Calculated properties

compound & symmetry & theory & bulk modulus [GPa] \\
\hline
Sc$_3$Co$_2$PdAg$_3$Zn$_3$ & Imm2 & PET-OMat-S (machine-learned potential) & 90 \\
Zr$_2$Au$_4$ZnAl & P$\bar{3}$m1 & PET-OMat-S (machine-learned potential) & 129 \\
HfRu2Ge & P4/mmm & GGA-PBEsol & 232 \\
Y$_2$GaAlC & P4/mmm & HSE & 98 \\
Al$_4$SnSb & P4/mmm & GGA-PBEsol & 59 \\
Ga$_5$P$_4$Sb & Imm2 & GGA-PBEsol & 76 \\
HfIrCoAl & F$\bar{4}$3m & PET-OMat-S (machine-learned potential) & 188 \\
GdY$_5$Ag$_4$Al$_2$ & I4/mmm & GGA-PBEsol & 72 \\
TiNb$_2$Si$_2$C$_5$ & R3m & GGA-PBEsol & 195 \\
Sr$_2$HFCl$_2$ & P$\bar{4}$m2 & SevenNet-l3i5+D3(BJ) (machine-learned potential) & 45 \\
Ca2Ir3Si & R-3m & HSE & 160 \\
Ca3GeN3 & R-3 & GGA-PBEsol & 80 \\